Computed values

amorphous Si3N4 with surface densities of 4.3 NH2 and 4.3 NH per nm², reaction N-H* + Hf(MeCp)2Me(OMe) → N-Hf(MeCp)2(OMe)* + CH4 (Hf(MeCp)2Me(OMe) = methoxo(methyl)bis(methylcyclopentadienyl)hafnium) at a full inhibitor layer of acetylacetone (enol) (bound by Hacac + NH2* → C5H7O2* + NH3; 3.4 per nm²), less one molecule per cell,, cell footprint 1.16 nm², gas pressure set to 10 Pa by transition-state theory on r2SCAN+rVV10 (remark: not checked against measurements; an unconfirmed saddle; its edge-sharing tetrahedra may be unusually reactive; one patch of a glass that a learned potential made; the slab has a lower form; with estimated vibrations) → Arrhenius activation energy of the reaction from the adsorbed state at 250 °C 2.21 eV, log10 of the prefactor of the reaction from the adsorbed state in s⁻¹ at 250 °C 10.2, log k (base 10, k in s⁻¹) for the surface reaction from the adsorbed state at 250 °C -11.1, lg(k_rev/s⁻¹), T = 250 °C 2.1, log10 of the probability of reaction per gas-surface collision at 250 °C -22.1
amorphous SiO2 with 4.1×10¹⁴ OH/cm², reaction O-H* + HfCl4 → O-HfCl3* + HCl at a full inhibitor layer of (dimethylamino)trimethylsilane (bound by SiMe3(NMe2) + H* → SiC3H9* + C2H7N; 2.8 per nm²), cell footprint 1.45 nm², gas pressure set to 10 Pa by transition-state theory on optB88-vdW//r2SCAN+rVV10 (remark: not checked against measurements; one patch of a glass that a learned potential made; the slab has a lower form; with estimated vibrations) → Arrhenius activation energy of the reaction from the adsorbed state at 250 °C 1.20 eV, log k (base 10, k in s⁻¹) for the surface reaction from the adsorbed state at 250 °C 0.0, lg(k_rev/s⁻¹), T = 250 °C 6.7, log10 of the probability of reaction per gas-surface collision at 250 °C -11.2
amorphous Al2O3 with 7.2×10¹⁴ OH/cm², reaction [C5H7O2]* + HfCl4 → Cl* + [C5H7O2]HfCl3* at a full inhibitor layer of acetylacetone (enol) (bound by Hacac + OH* → C5H7O2* + H2O; 3.6 per nm²), cell footprint 1.11 nm², gas pressure set to 10 Pa by transition-state theory on ωB97M-V//r2SCAN+rVV10 (remark: not checked against measurements; an unconfirmed saddle; one patch of a glass that a learned potential made; the slab has a lower form; with estimated vibrations) → Arrhenius activation energy of the reaction from the adsorbed state at 250 °C 1.32 eV, log k (base 10, k in s⁻¹) for the surface reaction from the adsorbed state at 250 °C 0.4, log10 of the probability of reaction per gas-surface collision at 250 °C -0.8
bare Cu(111) surface, reaction HfCpCl3 → Hf(C5H5)Cl2* + Cl* (HfCpCl3 = trichloro(cyclopentadienyl)hafnium), cell footprint 0.88 nm², gas pressure set to 10 Pa by transition-state theory on optB88-vdW//r2SCAN+rVV10 (remark: r2SCAN+rVV10 missed its lab check on sticking probabilities) → Arrhenius activation energy of the reaction from the adsorbed state at 250 °C 0.09 eV, log k (base 10, k in s⁻¹) for the surface reaction from the adsorbed state at 250 °C 11.7, lg(k_rev/s⁻¹), T = 250 °C 10.7, log10 of the forward turnover frequency in s⁻¹ at 250 °C, neglecting the reverse reaction 3.8
bare W(110) surface, reaction HfCp(NMe2)3 → C11H22HfN3* + H* (by C-H scission; HfCp(NMe2)3 = (cyclopentadienyl)tris(dimethylamido)hafnium) at a full inhibitor layer of iodoethane (bound by EtI → C2H4* + I* + ½ H2; 2.7 per nm²), cell footprint 1.48 nm², gas pressure set to 10 Pa by transition-state theory on r2SCAN+rVV10 (remark: not checked against measurements; an unconfirmed saddle; the inhibitors move aside, over an unknown barrier; with estimated vibrations) → Arrhenius activation energy of the reaction from the adsorbed state at 250 °C 0.64 eV, log10 of the prefactor of the reaction from the adsorbed state in s⁻¹ at 250 °C 8.2, log k (base 10, k in s⁻¹) for the surface reaction from the adsorbed state at 250 °C 2.0, log10 of the probability of reaction per gas-surface collision at 250 °C -10.8
bare Mo(110), reaction HfCl4 → HfCl3* + Cl* at a full inhibitor layer of aniline (bound by aniline → C6H6N* + ½ H2; 2.6 per nm²), 1.54 nm² cell, gas at 10 Pa by transition-state theory on optB88-vdW//r2SCAN+rVV10 (remark: not checked against measurements; an unconfirmed saddle; the inhibitors move aside, over an unknown barrier; with estimated vibrations) → Arrhenius activation energy of the reaction from the adsorbed state at 250 °C 0.77 eV, log k (base 10, k in s⁻¹) for the surface reaction from the adsorbed state at 250 °C 5.7, lg(k_rev/s⁻¹), T = 250 °C 6.3, log10 of the forward turnover frequency in s⁻¹ at 250 °C, neglecting the reverse reaction -1.7
amorphous MoO3 with 4.1 OH per nm² (a model of molybdenum's native oxide), reaction C3H9OSi* + H2 → C3H10OSi + H* at a full inhibitor layer of (dimethylamino)trimethylsilane (bound by SiMe3(NMe2) + H* → SiC3H9* + C2H7N; 2.7 per nm²), 1.46 nm² cell, gas at 10 Pa by transition-state theory on optB88-vdW//r2SCAN+rVV10 (remark: r2SCAN+rVV10 missed its lab check on layers' densities and losses; a higher saddle may lie on the way; one patch of a glass that a learned potential made) → Arrhenius activation energy of the reaction from the adsorbed state at 250 °C 1.29 eV, log k (base 10, k in s⁻¹) for the surface reaction from the adsorbed state at 250 °C -1.2, lg(k_rev/s⁻¹), T = 250 °C 7.8, log10 of the probability of reaction per gas-surface collision at 250 °C -15.4
bare Ru(0001) surface, reaction CoCp2 → C10H9Co* + H* (by C-H scission; CoCp2 = bis(cyclopentadienyl)cobalt), cell footprint 1.01 nm², gas pressure set to 10 Pa by transition-state theory on rev-vdW-DF2//r2SCAN+rVV10 (remark: this method missed its lab check on sticking probabilities) → Arrhenius activation energy of the reaction from the adsorbed state at 250 °C 0.14 eV, log k (base 10, k in s⁻¹) for the surface reaction from the adsorbed state at 250 °C 10.8, lg(k_rev/s⁻¹), T = 250 °C 5.5, log10 of the probability of reaction per gas-surface collision at 250 °C 0.0
amorphous HfO2 with 6.7×10¹⁴ OH/cm², reaction [C4H9N]H* + HfCp(NMe2)3 → [C4H9N]Hf(C5H5)(NMe2)2* + HNMe2 (HfCp(NMe2)3 = (cyclopentadienyl)tris(dimethylamido)hafnium) at a full inhibitor layer of butylamine (bound by BuNH2 + OH* → C4H10N* + H2O; 4.2 per nm²), cell footprint 1.19 nm², gas pressure set to 10 Pa by transition-state theory on ωB97M-V//r2SCAN+rVV10 (remark: not checked against measurements; a higher saddle may lie on the way; one patch of a glass that a learned potential made; with estimated vibrations) → Arrhenius activation energy of the reaction from the adsorbed state at 250 °C 2.85 eV, log k (base 10, k in s⁻¹) for the surface reaction from the adsorbed state at 250 °C -19.3, lg(k_rev/s⁻¹), T = 250 °C 6.1, log10 of the probability of reaction per gas-surface collision at 250 °C -29.9
amorphous TiO2 with 4.1 OH per nm², reaction O-[C3H9Si]* + Hf(NMe2)4 → O-Hf(NMe2)3* + [C3H9Si]NMe2 (Hf(NMe2)4 = tetrakis(dimethylamido)hafnium) at a full inhibitor layer of (dimethylamino)trimethylsilane (bound by SiMe3(NMe2) + H* → SiC3H9* + C2H7N; 3.4 per nm²), 1.46 nm² cell, gas at 10 Pa by transition-state theory on HSE06-D3(BJ)//r2SCAN+rVV10 (remark: not checked against measurements; from a constrained structure, not a true saddle; one patch of a glass that a learned potential made; with estimated vibrations) → Arrhenius activation energy of the reaction from the adsorbed state at 250 °C 1.57 eV, log k (base 10, k in s⁻¹) for the surface reaction from the adsorbed state at 250 °C -5.9, lg(k_rev/s⁻¹), T = 250 °C 2.5, log10 of the probability of reaction per gas-surface collision at 250 °C -19.2
bare TiN(100) slab, reaction [C4H4N]* + Ru(EtCp)2 → EtCp* + [C4H4N]Ru(EtCp)* (Ru(EtCp)2 = bis(ethylcyclopentadienyl)ruthenium) at a full inhibitor layer of pyrrole (bound by pyrrole → C4H4N* + ½ H2; 3.9 per nm²), cell footprint 1.78 nm², gas pressure set to 10 Pa by transition-state theory on rev-vdW-DF2//r2SCAN+rVV10 (remark: not checked against measurements; from a constrained structure, not a true saddle; the constraint may raise the top; with estimated vibrations) → Arrhenius activation energy of the reaction from the adsorbed state at 250 °C 2.51 eV, log k (base 10, k in s⁻¹) for the surface reaction from the adsorbed state at 250 °C -10.7, lg(k_rev/s⁻¹), T = 250 °C 8.3, log10 of the forward turnover frequency in s⁻¹ at 250 °C, neglecting the reverse reaction -21.9